First-principles data

At the r2SCAN level, ZrPd2Au (I4/mmm) shows an unscreened Drude plasma energy of 4.55 eV, a smallest principal Drude plasma energy ħω_p of 4.32 eV, a first (lowest) plasmon energy of 11.87 eV, a solar absorptance at zero transmittance of 49 %, a visible transmittance T_vis at a film thickness of 10 nm of 17 % and an energy width ΔE of the hyperbolic window of 0.00 eV.

According to r2SCAN, CeNiSn (Pnma) has an interband imaginary permittivity ε″ at 3 eV of 14 and an interband imaginary permittivity ε″ at 5 eV of 8.8.

At the r2SCAN level, AlRu₂Zr (P4/mmm) shows a magnitude of the Zr quadrupole coupling constant of 10.5 MHz, a highest zero-field quadrupole resonance frequency of the Zr nuclei of 3.16 MHz, an EFG tensor eigenvalue Vzz for Al of 1.03 ×10²¹ V/m², an Al quadrupolar asymmetry parameter ηQ of 0.00, a magnitude of the Al quadrupole coupling constant of 3.66 MHz and a highest zero-field quadrupole resonance frequency of the Al nuclei of 1.10 MHz.

At the r2SCAN level, N₄Ti₅Zr (C2/m) shows a shear modulus G of 121 GPa, a Young's modulus E of 305 GPa, a transverse contraction ratio of 0.26, a theoretical density of 5.39 g/cc, a bulk modulus of 212 GPa and a universal elastic anisotropy (AU) of 0.29.

According to r2SCAN, CrS₆Zr₃ (R3̄) has a Cr 3d projected DOS at the Fermi level (states/eV per Cr atom) of 0.29, a Zr 4d projected DOS at the Fermi level (states/eV per Zr atom) of 0.61 and a S 3p projected DOS at the Fermi level (states/eV per S atom) of 0.081.

According to r²SCAN+U, F₅NaU (P2₁/c) has a spontaneous magnetization of 0.17 T.

At the r2SCAN level, B₂Nb₂Ni (Cmmm) shows an interband imaginary permittivity ε″ at 3 eV of 18 and an interband imaginary permittivity ε″ at 5 eV of 11.

At the r2SCAN level, InSr₃ (P4/mmm) shows a volume-normalised absorption cross-section of a small spherical particle in water over 400–700 nm of 52 μm²/μm³ and a volume-normalised absorption cross-section of a small spherical particle in water over 700–1350 nm of 7.1 μm²/μm³.

According to r²SCAN+U+rVV10, Rb2VI5Br (Fmm2) has a largest local spin moment inside an integration sphere of 1.66 μ_B.

According to HSE06, C₇H₆O₂S₅ (P2₁) has a computed Eg of 2.84 eV.

According to r2SCAN, B2 CaCd (remark: metallic, and in good metals electrons carry most of the heat) has a ratio of bulk to shear moduli (K/G) of 1.74, a longitudinal speed of sound of 3.68 km s⁻¹, a transverse elastic wave velocity vt of 2.10 km s⁻¹, a mean sound velocity vm of 2.33 km s⁻¹, a TD of 229 K and a minimum lattice thermal conductivity of 0.48 W m⁻¹ K⁻¹.

At the r2SCAN level, MgHfCo2 (P4/mmm) shows an unscreened Drude plasma energy of 3.63 eV, a smallest principal Drude plasma energy ħω_p of 2.47 eV, a first (lowest) plasmon energy of 14.24 eV, a solar absorptance at zero transmittance of 47 %, a visible transmittance T_vis at a film thickness of 10 nm of 21 % and an energy width ΔE of the hyperbolic window of 0.00 eV.

According to r²SCAN+rVV10, Ni2MnS6 (C2/m) has an energy above the convex hull of 96 meV atom⁻¹, an E_coh per atom of 4.00 eV/atom and a theoretical density of 3.82 g/cc.

At the r²SCAN+rVV10 level, Cs2RbScBr6 (Pmmn) shows a density of states effective mass for electrons of 10 mₑ, a conduction band effective density of states Nc at 300 K of 8e+20 cm^-3, a ΔE to next CB of 0.00 eV, a mh* of 2.8 mₑ, a m*_DOS,h of 6.5 mₑ and an effective density of states in the valence band at 300 K of 4.1e+20 cm^-3.

At the r²SCAN+U level, Sr8Cr3RuO16 (I422) shows a shear modulus G of 80.3 GPa, a Young's modulus E of 201 GPa, a transverse contraction ratio of 0.25, a theoretical density of 5.45 g/cc, a bulk modulus of 136 GPa and a universal elastic anisotropy (AU) of 0.06.

According to r2SCAN, Ir₂NiY₄ (R3̄m) has a g(EF) of 0.48 per eV per atom.

According to HSE06, K₂UO₂(C₂O₄)(SO₄)·3H₂O (P1̄) has a computed Eg of 3.75 eV.

According to r2SCAN, FeNi₃Zn (C2/m) has an on-site magnetic moment m_Fe of 3.06 μ_B and an on-site magnetic moment m_Zn of -0.03 μ_B.

At the r2SCAN level, La6CoNiAg2 (R-3) shows a resistivity–mean free path product along the worst axis of 27.8 ×10⁻¹⁶ Ω m².

According to r2SCAN, CaRh₃Zr₂ (P4/mmm) has a color coordinate L* of 69, a colour parameter a* of 3, a b* coordinate in CIELAB colour space of 1 and a C* (CIELAB color) of 4.

According to r²SCAN+rVV10, Cl₆KLiTe (P312) has a heat of formation of -1.43 eV/atom.

At the r2SCAN level, NiPd₂Sn₆ (P2₁/c) shows an occupation n_5p per Sn atom of 2.5 and a centre of gravity of the occupied Sn 5p states with respect to the Fermi energy of -3.51 eV.

According to r2SCAN, AlHfNTi₂ (P4/mmm) has a mean Hf Bader volume of 16.2 Å3, a mean Ti Bader volume of 12.0 Å3, a mean Al Bader volume of 22.8 Å3 and a mean N Bader volume of 11.6 Å3.

At the r2SCAN level, NiPdSb₂Sr (P4/nmm) shows a wavelength of the reflectance dip of 440 nm and a dip reflectance of 29 %.